Calculated properties

the isolated Al adatom on Pt(111) at an A step (square microfacet) was studied in RPBE, where its total-energy difference, adatom at the base of the step minus adatom on the terrace equals -1.090 eV.

Within rev-vdW-DF2//r2SCAN+rVV10, the reaction H* + H* → H2(g) (recombinative desorption) at the two atoms of one dimer (Ga-H and As-H) on otherwise clean GaAs(001)-c(4×4)α (dimer in the middle position of its block, in-plane cell area 1.28 nm²) (remark: not checked against measurements; the surface rearranged as it relaxed) is found to have an E_rxn to fully separated products of -0.12 eV, a reaction energy ΔE before by-product desorption, products adsorbed of -0.17 eV and an energy of desorption of the gaseous product of 0.05 eV.

Within transition-state theory on r2SCAN+rVV10, the etch step (*O)2SiF2 + MeOH(g) → (*O)SiF2(OCH3) + *OH (MeOH breaking the Si-O back bond; once the site has reacted with 1 HF) on OH-terminated SiO2(101) (α-cristobalite, single silanols, 4.9 OH nm⁻²) (supercell cross-section 1.63 nm²) (remark: this method missed its lab check on barriers; a higher saddle may lie on the way) is found to have a log10 reaction rate (s⁻¹ per free site, from gas, 1 Torr, 250 °C) of -2.7, a log10 reaction rate (s⁻¹ per free site, from gas, 1 Torr, 600 °C) of -1.2, a log base 10 of the per-second reaction rate constant of the adsorbed species at 25 °C of -7.1, a log base 10 of the per-second reaction rate constant of the adsorbed species at 250 °C of 0.8 and a log base 10 of the per-second reaction rate constant of the adsorbed species at 600 °C of 5.1.

Within rev-vdW-DF2, a layer of adsorbed CHC on Si-terminated HfSi(210) (lattice parameters b < c < a) (cell cross-section 1.07 nm^2) is found to have a surface work function at 3.7 adsorbates/nm² of 4.45 eV, a layer-averaged Bader charge of the adsorbates at a surface density of 3.7 nm⁻² of -2.00 e, a surface work function at 4.7 adsorbates/nm² of 4.44 eV, a layer-averaged Bader charge of the adsorbates at a surface density of 4.7 nm⁻² of -2.03 e, a surface work function at 5.6 adsorbates/nm² of 4.25 eV and a layer-averaged Bader charge of the adsorbates at a surface density of 5.6 nm⁻² of -1.70 e.